First-principles data

Task: estimate the PBEsol result for the (101) surface plane of NaPd3Si2 [Imma, orthorhombic].
Answer: E_surf 1.33 J m⁻²

Q: What does DD-r2SCANH give for Si2B3ON5 [Cm, monoclinic]?
A: The calculated energy gap is 7.11 eV.

Task: estimate the HSE06 result for Cs4CdP2 [C2/m, monoclinic].
Answer: calculated lowest direct bandgap 1.41 eV

Q: What does r2SCAN give for cubic potassium hexabromoplatinate(IV) [Fm-3m, cubic]?
A: The Vzz(Br) is 55.90 10²¹ V/m², the ηQ(Br) is 0.00, the NQR transition frequency ν(⁷⁹Br) is 208.6 MHz and the ⁷⁹Br quadrupolar coupling constant CQ is 417.3 MHz.

Q: What does LDA give for Li3P [P6/mmm]?
A: The TDDFT absorption depth at 30.4 nm is 844.8 nm, the TDDFT absorption depth at 58.4 nm is 93.1 nm, the TDDFT reflectance at 30.4 nm is 0.02 %, the TDDFT reflectance at 58.4 nm is 1.1 % and the α⁻¹(30.4 nm)/α⁻¹(58.4 nm) is 9.1.

Q: What does r2SCAN+rVV10 with independent particles and HSE06's gap, where absorption reaches 1 per μm give for NaCaBiSe3 [Cm, monoclinic] (gap: HSE06, wavelength: 1550, thickness: 500) (remark: by direct transitions alone, 0.21 eV above the indirect gap)?
A: The absorption onset (α = 1 μm⁻¹) is 2.00 eV.

Q: What does HSE06 give for LuAgTe2 [R-3m, rhombohedral]?
A: The calculated energy gap is 1.45 eV.

Q: What does rev-vdW-DF2 give for NbOI3 [C2]?
A: The E_form is -1.11 eV atom⁻¹.

Q: What does r2SCAN give for CuVO3 [R3c, rhombohedral]?
A: The static relative permittivity is 28.9.

Q: What does r2SCAN+rVV10 give for TiSe3 [Cmcm]?
A: The average volume per atom is 22.9 Å³/atom.

Q: What does HSE06 give for LiZnPO4 [R3]?
A: The calculated energy gap is 6.30 eV.

Task: estimate the r2SCAN with spin-orbit coupling result for LiBiS2 [C2/m, monoclinic].
Answer: r²SCAN spin-splitting energy ΔE at the VBM 0.000 meV, r2SCAN Rashba coefficient αR at the valence band maximum 0.00 eV Å, r2SCAN spin splitting at the conduction band minimum 0.000 meV, Rashba parameter at the conduction band minimum (r2SCAN) 0.00 eV Å and valence-band-edge valley splitting calculated with r²SCAN 0.000 meV

Task: estimate the r2SCAN result for BaIn2 [Imma, orthorhombic].
Answer: average volume per atom 32.6 Å³/atom

Task: estimate the r2SCAN+rVV10 result for Na2SiTe3 [P-1, triclinic].
Answer: calculated energy gap 1.28 eV

Q: What does r2SCAN give for omega-zirconium?
A: The magnetization M is 0.00 Bohr magnetons per atom.

Q: What does r2SCAN+rVV10 give for LaBi3S6 [P21/c]?
A: The E_form is -0.97 eV atom⁻¹.

Q: What does HSE06 give for NaIrSeS [P3m1]?
A: The calculated energy gap is 2.00 eV.

Q: What does an optimally tuned hybrid (PBE-based) give for Sr2AlHO3 [I4mm, tetragonal]?
A: The optimally tuned short-range exact-exchange fraction is 28.2 % and the spread of the WF selected for tuning is 1.26 Å².

Q: What does an optimally tuned hybrid (PBE-based) give for delafossite CuRhO2 [R-3m]?
A: The optimally tuned short-range exact-exchange fraction is 24.3 % and the spread of the WF selected for tuning is 0.99 Å².

Task: estimate the r2SCAN+rVV10 result for KMnOBr2 [P4/mbm, tetragonal].
Answer: E_form -1.58 eV atom⁻¹

Q: What does HSE06 give for LaFeN2 [I-42d, tetragonal]?
A: The calculated energy gap is 1.89 eV.

Task: estimate the r2SCAN result for SrAl6Si4 [R-3c].
Answer: calculated energy gap 0.00 eV

Q: What does r2SCAN+rVV10 give for PbInI5 [I-4, tetragonal]?
A: The magnetization M is 0.00 Bohr magnetons per atom.

Q: What does HSE06 give for Ag2PtO3 [C2/m, monoclinic]?
A: The calculated energy gap is 1.24 eV.

Task: estimate the DD-r2SCANH with spin-orbit coupling result for Ba(OH)F [Imm2].
Answer: calculated energy gap 8.78 eV

Task: estimate the r2SCAN+D4, from the Fermi surface result for Ta2BSe2 [R-3m].
Answer: mean plasma energy ħω_p 3.30 eV

Task: estimate the r2SCAN, averaged at 300 K result for CrOsAs4 [P2/m].
Answer: average hole effective mass 1.51 m_e

Q: What does r2SCAN+rVV10 give for ordered GeSe0.75S0.25 [Pm, monoclinic]?
A: The magnetization M is 0.00 Bohr magnetons per atom.

Q: What does r2SCAN give for Cs2InCrBr6 [Fm-3m, cubic]?
A: The average volume per atom is 34.8 Å³/atom.

Task: estimate the vdW-DF3-opt2 result for IrOBr2 [Immm].
Answer: E_form -0.37 eV atom⁻¹

Task: estimate the linear response in PBEsol result for Ra3Au [Immm].
Answer: electron-phonon mass enhancement parameter λ 0.27

Q: What does r2SCAN+rVV10 give for Li2Mg5Ge2Te8 [P-3m1]?
A: The static relative permittivity is 42.4.